Computed values

When the (010) face of Cd1 Se4 Te1 Zn4 (Imm2, no. 44) (6.2 Å thin film) is calculated with HSE06, the mean distance to the nearest neighbour is 2.476 Å, the distance between the film's outermost nuclei is 4.758 Å and the shortest distance between two atoms is 2.416 Å.

We ran r2SCAN on the (110) face of Cu1 Rh1 (I4_1/amd, no. 141) (11.7 Å thin film) and found that its mean distance to the nearest neighbour is 2.554 Å, its distance between the film's outermost nuclei is 10.42 Å and its shortest distance between two atoms is 2.499 Å.

We ran PBEsol on the (001) face of Cu1 Ni1 (C2/m, no. 12) (8.5 Å thin film) and found that its mean distance to the nearest neighbour is 2.425 Å, its distance between the film's outermost nuclei is 7.313 Å and its shortest distance between two atoms is 2.415 Å.

When the (101) face of Ta1 V5 W4 (P4/mmm, no. 123) (9.0 Å thin film) is calculated with r2SCAN, the mean distance to the nearest neighbour is 2.569 Å, the distance between the film's outermost nuclei is 8.296 Å and the shortest distance between two atoms is 2.496 Å.

When the (100) face of Ir1 Si1 Sr1 (P4/nmm, no. 129) (8.2 Å thin film) is calculated with r2SCAN, the mean distance to the nearest neighbour is 2.576 Å, the distance between the film's outermost nuclei is 6.937 Å and the shortest distance between two atoms is 2.303 Å.

We ran PBEsol on a (100) film of ScAlGe (about 8 Å thick (on the ordered crystal's own axes), with Ga for the outermost Al) and found that its mean distance to the nearest neighbour is 2.645 Å, its height between the outermost atoms is 6.555 Å and its distance from a replaced site to the nearest atom of the rest of the film is 2.636 Å.

When the (101) surface of Ca5Mg4Y (P4/mmm) (15.2 Å film) is calculated with r2SCAN, the mean distance to the nearest neighbour is 3.431 Å, the distance between the film's outermost nuclei is 14.75 Å and the shortest distance between two atoms is 3.305 Å.

We ran r2SCAN on the (10-10) face of Ir1 Pd2 Te6 (P-31m, no. 162) (6.2 Å thin film) and found that its mean distance to the nearest neighbour is 2.628 Å, its distance between the film's outermost nuclei is 3.750 Å and its shortest distance between two atoms is 2.621 Å.

When the (001) face of F3 Ir2 O2 (C2/c, no. 15) (8.1 Å thin film) is calculated with r2SCAN, the mean distance to the nearest neighbour is 1.952 Å, the distance between the film's outermost nuclei is 8.059 Å and the shortest distance between two atoms is 1.857 Å.

When the (101) face of Bi1 Mg4 Pd5 (P4/mmm, no. 123) (9.5 Å thin film) is calculated with r2SCAN, the mean distance to the nearest neighbour is 2.674 Å, the distance between the film's outermost nuclei is 8.596 Å and the shortest distance between two atoms is 2.590 Å.

When the (11-20) face of Au1 C2 Hf4 Zn1 (P-6m2, no. 187) (6.5 Å thin film) is calculated with r2SCAN, the mean distance to the nearest neighbour is 2.265 Å, the distance between the film's outermost nuclei is 4.890 Å and the shortest distance between two atoms is 2.098 Å.

We ran PBEsol on the (110) face of zircon-type TmCrO4 (5.0 Å thin film) and found that its mean distance to the nearest neighbour is 1.758 Å, its distance between the film's outermost nuclei is 4.505 Å and its shortest distance between two atoms is 1.643 Å.

When the (10-10) face of Mn2 O6 Ti1 (P-31m, no. 162) (12.4 Å thin film) is calculated with r2SCAN (remark: not the ground state), the mean distance to the nearest neighbour is 1.836 Å, the distance between the film's outermost nuclei is 11.19 Å and the shortest distance between two atoms is 1.752 Å.

We ran r2SCAN on the (100) face of Au2 Bi1 Y2 (P4/mbm, no. 127) (7.9 Å thin film) and found that its mean distance to the nearest neighbour is 2.960 Å, its distance between the film's outermost nuclei is 6.261 Å and its shortest distance between two atoms is 2.869 Å.

When a sheet of TiCo2Se3 (P21/m) (2 layers) is calculated with r2SCAN+rVV10, the mean distance to the nearest neighbour is 2.398 Å, the height between the outermost atoms is 9.733 Å and the mean spacing of the layers is 6.309 Å.

We ran r2SCAN on the (010) face of Ge1 Hf1 Si1 Ti1 (P2_1/m, no. 11) (3.7 Å thin film) and found that its mean distance to the nearest neighbour is 2.580 Å, its distance between the film's outermost nuclei is 2.260 Å and its shortest distance between two atoms is 2.402 Å.

We ran HSE06 on As2 O8 Sr1 Zr1 (C2/m, no. 12) (remark: doubtful: two programs disagree under PBEsol) and found that its mean distance to the nearest neighbour is 1.775 Å and its mean distance from As to its 4 nearest neighbours is 1.680 Å.

When the (010) face of anticotunnite Li2O (7.7 Å thin film) is calculated with HSE06, the mean distance to the nearest neighbour is 1.865 Å, the distance between the film's outermost nuclei is 7.025 Å and the shortest distance between two atoms is 1.795 Å.

We ran r2SCAN on the (100) face of O6 Sr2 Ti1 Zr1 (I4/m, no. 87) (11.2 Å thin film) and found that its mean distance to the nearest neighbour is 2.054 Å, its distance between the film's outermost nuclei is 10.49 Å and its shortest distance between two atoms is 1.768 Å.

We ran PBEsol on the (010) surface of Bi3SeS3 (P21/m) (7.7 Å film) and found that its mean distance to the nearest neighbour is 2.606 Å, its distance between the film's outermost nuclei is 6.928 Å and its shortest distance between two atoms is 2.523 Å.

When the (100) face of Al1 Cu3 Ni4 (I4/mmm, no. 139) (5.4 Å thin film) is calculated with r2SCAN, the mean distance to the nearest neighbour is 2.421 Å, the distance between the film's outermost nuclei is 3.766 Å and the shortest distance between two atoms is 2.383 Å.

When the (11-20) face of LiNbO3-type LiUO3 (8.1 Å thin film) is calculated with PBEsol, the mean distance to the nearest neighbour is 1.966 Å, the distance between the film's outermost nuclei is 7.092 Å and the shortest distance between two atoms is 1.901 Å.

When the (100) face of As1 Ir1 Zr1 (Imm2, no. 44) (8.3 Å thin film) is calculated with r2SCAN, the mean distance to the nearest neighbour is 2.532 Å, the distance between the film's outermost nuclei is 6.735 Å and the shortest distance between two atoms is 2.391 Å.

When a (110) film of Br1 Mg1 Sb1 Se2 (thickness: approx. 11 Å, indexing: ordered cell, substitution: Cl for outermost Br) is calculated with PBEsol, the mean distance to the nearest neighbour is 2.566 Å, the height between the outermost atoms is 10.59 Å and the distance from a replaced site to the nearest atom of the rest of the film is 2.344 Å.